Simulation summary

r²SCAN predicts that the Pb2CdSe2Te (010) surface (Immm) (6.1 Å film) has an E_surf of 0.15 J m⁻². GGA-PBEsol gives the (001) facet of Ag2SeO4 (silver selenate) (Fddd) (15.7 Å film) a conduction band minimum below the vacuum level of 5.75 eV. rVV10 predicts that a neutral As vacancy in AsP3 (R3m) (64-atom cell) has an average outward movement of the atoms coordinating the defect site of -0.070 Å and a maximum host-atom displacement Δr_max of 0.151 Å. r²SCAN predicts that CaMg2Al2N4 (Cm) has a threshold energy for strong absorption (10 per micrometer) of 4.025 eV, a reflectance (589 nm) of 15.07 %, a RI at 589 nm of 2.269, an extinction coefficient k at 589 nm of 0.000, a RI at 193 nm of 2.145 and an extinction coefficient k at 193 nm of 1.178. r²SCAN predicts that the point defect Ru_{Ge} in chalcopyrite cadmium germanium arsenide (10% Ru) has a calculated widest gap in the density of states around EF of 0.267 eV and a calculated occupied-unoccupied gap of 0.267 eV. When undoped CdGeAs2 (I-42d) is measured, the band gap is 0.53 eV (0 K). evGW0@r2SCAN predicts that TeAsI (P21/m) has a calculated Eg^dir of 1.473 eV. r2SCAN+SOC predicts that the Au2AgIn (100) surface (I-4m2) (8.2 Å film) (remark: doubtful: it includes the strain energy of another functional's geometry) has an E_surf of 0.97 J m⁻². HISS gives a slab model of the (100) surface of In8Se (about 11 Å thick, with Al for the outermost In) (remark: doubtful: this k-mesh is coarse for a metal) a workfunction of 4.20 eV.